Task: estimate the harmonic transition-state theory on optB88-vdW//rev-vdW-DF2 result for the dissociation of adsorbed Mo(CO) into adsorbed Mo and adsorbed CO on the Si-terminated (112) surface of tetragonal MoSi2 (remark: the same calculation in rev-vdW-DF2 missed its lab check on barriers).
Answer: log₁₀ of the forward rate constant kf (s⁻¹) at 200 °C -0.5, log₁₀ of the forward rate constant kf (s⁻¹) at 300 °C 1.7, log₁₀ of the forward rate constant kf (s⁻¹) at 400 °C 3.2 and log₁₀(k_−1/s⁻¹), reverse step, per site with θ = 1 for each reacting adsorbate, T = 300 °C 12.7

Task: estimate the hybrid DFT (HSE06) result for a F dopant on an O site adjacent to H in an interstitial position in bixbyite Sc2O3 (energetically preferred configuration in each charge state) (remark: the pair may not be bound; not checked against measurements).
Answer: defect relaxation volume in charge state +2 at EF = E_VBM 4.6 Å³, relaxation volume of the defect with charge +2, electron chemical potential at the CBM 7.2 Å³, min. slope of formation energy vs. (001) biaxial tensile strain across orientational variants of the defect, q = +2, EF = VBM -79 meV/%, maximum dE_f/dε over defect orientations for biaxial tensile strain in the (001) plane, q = +2, EF at the VBM -30 meV/%, rate of change of the formation energy with uniaxial-stress tensile strain along [110], q = +2, Fermi energy at the valence band edge, lowest value over orientations -43 meV/% and maximum strain derivative of the defect formation energy over orientations, uniaxial tension along [110], charge state +2, Fermi level at the VBM -4 meV/%

Q: What does r2SCAN-D4//ωB97X-D3(BJ) give for the gas-phase dissociative ionization e⁻ + W(CO)4(CNMe) → W(CO)4 + CNMe⁺ + 2 e⁻ (CNMe: methyl isocyanide) (remark: not checked against measurements)?
A: The thermochemical onset at 0 K is 13.34 eV.

Q: What does rev-vdW-DF2 give for Ru_Co in CoAl(110) (Al/Co-terminated, site depth 0.2 Å) (remark: run without spin, though it may be magnetic)?
A: The Ru height above the topmost atoms of the clean surface is -0.09 angstrom, the Ru displacement from the ideal lattice site is 0.11 angstrom, the distance between Ru and the closest Al atom is 2.48 angstrom, the distance between Ru and the closest Co atom is 2.87 angstrom, the Bader charge on Ru is -2.23 e and the maximal displacement magnitude among host atoms is 0.06 angstrom.

Task: estimate the scalar-relativistic r2SCAN result for an isolated pair of neutral Zn and Sr atoms (lowest electronic state found, relative to the separate atoms) (remark: not checked against measurements).
Answer: pair potential V(r) at r = 3.25 Å -0.026 eV and pair potential V(r) at r = 3.5 Å -0.100 eV

Task: estimate the DFT (r2SCAN) result for a Ga atom (neighbours O at 1.78, 1.85 and 1.89 Å; nearest metal Ga at 3.00 Å; 1.9 Å from the defect) with the most spin in its sphere at an O vacancy (charge +1; the missing O was bonded to 1 In, 1 Ga and 2 Zn; nearest metals Ga at 1.9 Å, Zn at 2.2 Å, Zn at 2.3 Å, In at 2.5 Å and Zn at 3.3 Å) in amorphous form of InGaZnO4 (remark: a learned potential made the glass; it may ionize in a larger cell; this form is never the stable one in HSE06).
Answer: s-channel spin population in the atom's projector augmented-wave sphere 0.081 electrons, p component of the local spin magnetization in the PAW sphere 0.089 electrons and nd↑ − nd↓ in the atom's PAW sphere 0.008 electrons

Q: What does r2SCAN-D4/SMD//B3LYP-D4 give for the reaction HF + GeH2(OH)(SiH3) → H2O + GeH2F(SiH3) in aqueous solution (undissociated species, c = 1 mol/L, pure H2O as implicit solvent only) (remark: checked against only a few measurements; the continuum hydrates HF too weakly)?
A: The ΔG of reaction (25 °C) is -32.0 kJ/mol.

Q: What does DFT (r2SCAN) give for a C dopant on an Al site adjacent to interstitial O in corundum (Al2O3) (charge +1, C1 symmetry, local vibrational mode: the 4th highest of 4)?
A: The fraction of the mode's kinetic energy localized on the defect's O atom is 0.23, the fractional contribution to the kinetic energy of the mode from one oxygen atom located 1.38 Å from the defect carbon is 0.23, the fractional contribution to the kinetic energy of the mode from one oxygen atom located 1.42 Å from the defect carbon is 0.17, the fractional contribution to the kinetic energy of the mode from one oxygen atom located 1.41 Å from the defect carbon is 0.16, the fraction of the mode's kinetic energy on one O atom 1.47 Å from the defect O atom is 0.07 and the fraction of the mode's kinetic energy localized on the defect's C atom is 0.06.

Task: estimate the r2SCAN + dilute-defect thermodynamics result for Si on the Ru site in RuSi (Pm-3m, #221) (remark: not checked against measurements).
Answer: E_f,eff (low T, stoichiometric composition) 2.86 eV

Q: What does r2SCAN-D4//PBE0-D3(BJ) give for the gas-phase reaction Ta(iBu)Cl4 → TaCl4 + iBu?
A: The bond dissociation energy at 298 K (as an enthalpy) is 203.8 kJ/mol.

Q: What does PBEsol ΔSCF on r2SCAN+rVV10 geometries give for an O atom (in HO2; bonded to H and O) of reacted O3 (split into OH (with H from the slab, on Si) and HO2 (with H from the slab, on Si)) on 4H-SiC(0001) with a full monolayer of hydrogen atop the surface silicon atoms (θ = 1.02 nm⁻²) (remark: not checked against measurements; other products may be lower; less sure, as electrons probably drifted into a level that the hole pulls down)?
A: The O 1s core-level shift (CLS) from O bonded to O in the free O3 molecule is -3.15 eV.

Q: What does DFT (r2SCAN) give for Au substituting for Si at the Σ5 (310)[001] symmetric tilt grain boundary in diamond-cubic Si (most stable site, charge 0, one solute atom per 0.94 nm²)?
A: The distance between the gold solute and its closest silicon neighbor is 2.40 angstrom, the Q_Bader(Au solute) is -1.21 e, the on-site moment of the Au solute by Hirshfeld population analysis is 0.17 μB and the Au solute Voronoi volume is 22.0 Å³.